Calculated properties

Compound  Symmetry  Case  Method  Remark  Result
polar orthorhombic (Pca21) HfO2 with Gd on 6.25% of the cation sites and compensating vacancies on 1.56% of the O sites  -  (111) film at +2% biaxial strain, one quasi-random Hf30Gd2O63 cell  r2SCAN+rVV10  not checked against measurements  mean static permittivity (at fixed strain) 24.3; static permittivity normal to the film (at fixed strain) 22.6; mean optical permittivity 4.67; static permittivity along the long axis a (at fixed strain) 20.2; static permittivity along b (at fixed strain) 25.5; static permittivity along the polar axis c (at fixed strain) 27.1
gas-phase reaction Mo(cyclo[CH2CHCHCHCHCHCH])(CO)2 + SiH3OH → MoH(cyclo[CH2CHCHCHCHCHCH])(OSiH3)(CO)2  -  second reactant: a molecular model of a lone silanol, in its smallest model; surface modeled: silica  ωB97X-D3(BJ)  -  activation entropy at 298 K and 1 bar (from separated reactants, singlet path) -180.5 J/(mol K); zero-point contribution to the activation enthalpy (from separated reactants, singlet path) -5.3 kJ/mol
gas-phase dissociation Si(NMe2)3(OH) → Si(NMe2)3 + OH  -  -  ωB97M-V//ωB97X-D3(BJ)  not checked against measurements  bond dissociation energy at 0 K 5.79 eV
Al(CH3)3Cl adsorbed on the Rh(211) surface  -  -  rev-vdW-DF2  a pose with a barely broken bond is lower; some starts fell apart, so it may be short-lived  net Bader charge on the adsorbate -0.30 e; work function change on adsorption (one adsorbate per 1.07 nm²) -0.19 eV; highest harmonic wavenumber of the adsorbate 3066 cm-1
a Ge dangling bond (backed by two Ge and one O) near the interface of GeO2 on Ge(001)  -  0.9 Å into the Ge from interface 1, total charge 0, reaction: Ge-H → bare Ge + H in a nearby bond  r2SCAN + harmonic transition-state theory  one path at one site in one model; more than one step, with one saddle converged; only H's modes are counted; no tunnelling; not checked against measurements  kinetic isotope effect on the forward rate, hydrogen over deuterium (at 125 °C) 2.0; kinetic isotope effect on the forward rate, hydrogen over deuterium (at 400 °C) 1.6; kinetic isotope effect on the reverse rate, hydrogen over deuterium (at 125 °C) 1.5; kinetic isotope effect on the reverse rate, hydrogen over deuterium (at 400 °C) 1.5
cubic W  Im-3m  free-standing (110) nanofilm (thickness 0.67 nm), 3 atomic layers, with 7 H atoms/nm² adsorbed in an ordered layer on the top face, 300 K, current along [1-1-1]  r²SCAN  not checked against measurements  ballistic conductance per width (Fermi level shifted by -0.2 eV) 9.97 G₀/nm; ballistic conductance per width (Fermi level shifted by -0.1 eV) 9.19 G₀/nm; ballistic conductance per width (Fermi level shifted by +0.1 eV) 10.1 G₀/nm; ballistic conductance per width (Fermi level shifted by +0.2 eV) 10.7 G₀/nm
alpha-GaN  -  B–vacancy defect pair (B_Ga–V_Ga), net spin 2 μB at charge +1 and 3 μB at charge 0  HISS  the same atoms are lower as another defect; may be a broken-symmetry spin state; the spin is unsure; this method missed its lab check  transition level above valence band (+1/0) 1.29 eV; transition level below conduction band (+1/0) 2.77 eV
cubic (zinc blende) GaN with 6.25 cation% substitutional Be and compensating N vacancies (2.08% of N sites)  -  stress-free, one quasi-random Ga45Be3N47 cell  HSE06 on r2SCAN+rVV10 geometries  this method missed its lab check  calculated band gap (counting any defect levels) 2.3 eV
OH-terminated anatase TiO2(001) (4.7 terminal OH nm⁻²)  -  C atom (bonded to 3 H and Si; one of 3 alike) of intact adsorbed SiMe3(NMe2), coverage 0.78 per nm²  r2SCAN+rVV10  the real surface's full reconstruction is left out; at best metastable, as a reacted form is lower  bond length C-H 1.09 Å; bond length C-Si 1.86 Å; height above the adsorbate-free surface's top heavy atom 1.6 Å
amorphous InGaZnO_x (In/Ga/Zn molar ratio 4/1/1)  -  O atom (bonded to 2 In, 1 Ga and 1 Zn; 3.68 Å from the defect) at an O vacancy holding one H (charge -1; as H on metal; the missing O was bonded to 3 In and 1 Ga; nearest metals In at 1.6 Å, In at 1.7 Å, In at 2.5 Å, In at 3.3 Å and In at 3.4 Å)  r²SCAN  not checked against measurements; a learned potential made the glass; it may ionize in a larger cell; metals trap two of the electrons, and in HSE06 such forms are almost never as stable as charge +1; without the cell's charged background, about 0.2 eV higher per unit of positive charge; with the core hole its sign may differ  initial-state O 1s binding-energy shift (relative to its element's mean in the defect-free film) 0.23 eV; initial-state O 1s binding-energy shift (relative to the same atom without the defect) 0.14 eV
amorphous InGaZnO_x (In/Ga/Zn molar ratio 2/1/2)  -  O atom (bonded to 3 In and 1 Ga; 3.02 Å from the defect) at an O vacancy (charge 0; the missing O was bonded to 1 In, 1 Ga and 1 Zn; nearest metals Ga at 1.6 Å, Zn at 1.6 Å, In at 2.0 Å, In at 3.5 Å and Ga at 3.6 Å)  r²SCAN  such values missed their lab check; a learned potential made the glass  quadrupole coupling C_Q of ¹⁷O 2.14 MHz; field-gradient asymmetry η 0.86
amorphous InGaZnO_x (In/Ga/Zn molar ratio 5/1/6)  -  O atom (bonded to 4 In at 1.99 to 2.24 Å), defect-free, quenched sample 3  LAK on r2SCAN geometries  such values missed their lab check; a learned potential made the glass  quadrupole coupling C_Q of ¹⁷O -2.37 MHz
a vacancy of Pb paired with a vacancy of O at the head-to-tail 90° domain wall on (101) in tetragonal PbTiO3  -  charge 0, defect at (0, 0, 0) and (-0.5, 0, -0.5) of the non-polar parent's cell, one defect per 89 Å² of wall  PBEsol on r2SCAN+rVV10 geometries  not checked against measurements; a lower bound  highest overall climb for the wall to pass the defect (easier direction) 0.272 eV; highest overall climb for the wall to pass the defect (harder direction) 0.276 eV; barrier for the same area of wall without the defect 0.047 eV
pre-reactive complex for gas-phase ligand exchange between Ga(CH3)3 and AlH(CH3)2 to form GaH(CH3)2 and Al(CH3)3  -  singlet  ωB97X-D3(BJ)  -  Ga-C distance (bond that the reaction breaks) 2.19 Å; Ga-C Mayer bond order (bond that the reaction breaks) 0.52; Al-H distance (bond that the reaction breaks) 1.59 Å; Al-H Mayer bond order (bond that the reaction breaks) 0.98; Ga-H distance (bond that the reaction forms) 3.40 Å; Ga-H Mayer bond order (bond that the reaction forms) 0.00
gas-phase reaction MoCl4(thf)2 + SiH4 → MoHCl3(thf)2 + SiH3Cl  -  thf: tetrahydrofuran  PBE0-D3(BJ)  not checked against measurements  reaction enthalpy at 298 K 41.2 kJ/mol; reaction entropy at 298 K and 1 bar 39 J/(mol K)
O occupying an interstitial site at an asymmetric Σ = 75 grain boundary (52.2°, boundary planes (3 -4 0) and (2 -11 10)) in CsCl-type NiAl  -  site ranked 17 of 141 from the most stable by a learned potential, 0.81 solute atoms per nm²  LAK + Landauer transport  the same calculation in r2SCAN missed its lab check on pure metals' clean boundaries; may depend on the cell's size; may not be converged  specific resistance added to the clean boundary's 0.044 fΩ m²; specific resistance 0.821 fΩ m²; mean electron reflection probability (incident from the (3 -4 0) grain) 45.5 %; mean electron reflection probability (incident from the (2 -11 10) grain) 46.1 %; Landauer conductance per area 0.5578 ×10¹⁵ S/m²
sinoite (Si2N2O)  -  C–vacancy defect pair (C_N–V_O), charge +2, spin 1/2, about C1 symmetry, nucleus: Si with 1 O at 1.62 Å and 3 N at 1.71 to 1.74 Å, 4.46 Å from the atom with the most spin  PBEsol on HSE06 geometries  -  net spin on the atom (in its Voronoi cell) 0.004 electrons
amorphous InGaO_x (In/Ga = 1/2)  -  O atom (bonded to 2 In and 1 Ga; 3.96 Å from the defect) at an O vacancy (charge +2; the missing O was bonded to 2 In and 1 Ga; nearest metals Ga at 2.1 Å, In at 2.4 Å, In at 2.7 Å, Ga at 3.0 Å and Ga at 3.4 Å)  r²SCAN  such values missed their lab check; a learned potential made the glass  quadrupole coupling C_Q of ¹⁷O 3.71 MHz; field-gradient asymmetry η 0.54
gas-phase DEA reaction SiCl2(OH)2 + e⁻ → SiCl(OH)2 + Cl⁻  -  -  ωB97M-V//ωB97X-D3(BJ)  not checked against measurements  thermochemical threshold energy at 0 K 1.41 eV
wurtzite ZnO  P63mc  Al on Zn's site next to a vacancy of Zn, charge 0, spin 1/2, about C1 symmetry, nucleus: Zn with 4 O at 1.93 to 2.01 Å, 2.01 Å from the atom with the most spin  DD-PBE0 on HSE06 geometries  -  quadrupole coupling eQVzz/h of ⁶⁷Zn 17.2 MHz; net spin on the atom (in its Voronoi cell) 0.008 electrons
α-cristobalite SiO2(101) with 4.9 single Si-OH groups per nm²  -  reaction Hf-O-H* + AlMe3 → Hf-O-AlMe2* + CH4 (next cycle's ligand exchange; following O-H* + HfCl4 → O-HfCl3* + HCl and then O-HfCl3* + H2O → O-HfCl2(OH)* + HCl and then O-HfCl2(OH)* + H2O → O-HfCl(OH)2* + HCl and then O-HfCl(OH)2* + H2O → O-Hf(OH)3* + HCl; the grafted Hf is bonded to one O and one OH of the surface), 1.63 nm² cell  r2SCAN+rVV10  not checked against measurements  adsorption energy before reaction (negative if bound) -1.62 eV; reaction energy (from the separated reactants to the separated products) -2.23 eV; reaction energy (from the separated reactants to the separated products, at the best site found) -2.56 eV; reaction energy (from the separated reactants to the adsorbed products, before desorption) -2.37 eV; desorption energy of the gaseous product 0.15 eV
organosilicate glass (SiCOH) with 25% of its bridges as Si-CH2-Si (Si32C16O48H32 model)  -  reaction Si-O + HCl → Si-Cl + H-O of one molecule with one Si-O bond, at one 1.63 Å bond picked for a low transition state, with the attacked Si bonded to 3 O and 1 C, and the leaving O to 2 Si at an angle of 130° to the bond  rev-vdW-DF2 on r2SCAN+rVV10 geometries  not checked against measurements; the glass is a bond-switching model  energy of the molecule beside the bond before it reacts (relative to the free gas and the empty glass) -0.48 eV
gaseous SiH(OCH3)2(CH2CH2CH3)  -  -  ωB97X-D3(BJ)  -  dipole moment 0.96 D
indium-doped wurtzite AlN (33.3% of cation sites)  -  (0001) film at -2% biaxial strain, one quasi-random Al32In16N48 cell  r²SCAN  not checked against measurements  static permittivity perpendicular to c (at fixed strain) 8.76; static permittivity along c (at fixed strain) 10.12
otherwise H-covered Si(001)-2×1, with one As atom in the nearest like top site that isn't bonded to the site  -  reaction SiHCl3(g) → SiHCl2* + Cl* (dissociative adsorption) at the two atoms of one dimer (bare Si and bare Si), no H on As, 2.36 nm² cell  transition-state theory on HSE06-D3(BJ)//r2SCAN+rVV10  r2SCAN+rVV10 missed its lab check on barriers  log10 of the rate of crossing the barrier in s⁻¹ (from the gas at 1 Torr, per free site, 400 °C) 3.5; log10 of the rate of crossing the barrier in s⁻¹ (from the gas at 1 Torr, per free site, 600 °C) 3.1; log10 of the rate of crossing the barrier in s⁻¹ (from the gas at 1 Torr, per free site, 800 °C) 2.8; log10 of the rate of crossing the barrier in s⁻¹ (from the gas at 1 Torr, per free site, 1000 °C) 2.7; log10 of the rate constant of crossing the barrier in s⁻¹ (from the adsorbed state, 400 °C) 10.8; log10 of the rate constant of crossing the barrier in s⁻¹ (from the adsorbed state, 600 °C) 11.0
hexagonal Re  P6_3/mmc  Ta dissolved  PBEsol on r2SCAN geometries  the same calculation in r2SCAN missed its lab check on differences between solutes  equilibrium activation energy of diffusion by vacancies, from its most stable site 4.98 eV
4H-SiC  -  P–vacancy defect pair (P_Si–V_Si), 4H polytype, charge 0, spin 3/2, on the hexagonal site of Si and the quasi-cubic site of Si, about Cs symmetry, nucleus: C with 3 Si at 1.84 Å, 3.38 Å from the atom with the most spin, mean of 2 alike  r2SCAN on HSE06 geometries  -  net spin on the atom (in its Voronoi cell) 0.650 electrons
polar Pca2₁ ZrO2 containing Mg on 3.12% of cation sites together with compensating O-site vacancies on 1.56% of O sites  -  clamped to the polar phase's (001) plane at -2% biaxial strain, in its own lowest orientation, one quasi-random Zr31MgO63 cell  LDA  not checked against measurements  calculated band gap (counting any defect levels) 3.6 eV
process e⁻ + FeH2(CO) → FeH2⁻ + CO (DEA, gas phase)  -  -  B2GP-PLYP-D3(BJ)//ωB97X-D3(BJ)  not checked against measurements; a ground state's spin is unsure; spin-contaminated  thermochemical threshold energy at 0 K -0.32 eV
underdense amorphous InGaZnO4 of density 5.24 g/cm³  -  Zn atom (bonded to 4 O; 3.52 Å from the defect) at interstitial H (charge -1; as H on metal; nearest metals In at 1.8 Å, In at 2.9 Å, Zn at 3.3 Å, In at 3.4 Å and Zn at 3.5 Å)  HSE06 on r2SCAN geometries  such values missed their lab check; a learned potential made the glass; usually not the lowest form at this charge  quadrupole coupling C_Q of ⁶⁷Zn 23.1 MHz
Si replacing In near the interface of an amorphous HfO2 layer on amorphous In2O3  -  3.1 Å into the amorphous In2O3 from interface 1  r²SCAN  one site in one model; a metastable level in HSE06; the glass itself may hold the carrier; includes a wider rearrangement of the stack; the same calculation in HSE06 missed its lab check  transition level above valence band of amorphous In2O3 (+3/+2) 1.08 eV
Ru-atom loss from Ru(OH)⁻ to give OH⁻ in the gas phase  -  -  ωB97M-V//ωB97X-D3(BJ)  not checked against measurements; unsure, as CCSD(T) disagrees; a ground state's spin is unsure; an atom's spin-orbit lowering may be too small  dissociation energy at 0 K 2.58 eV